Computed values

Task: estimate the r²SCAN result for Cd4AlGa3As4S4 [R3m].
Answer: electron effective mass 0.09 m_e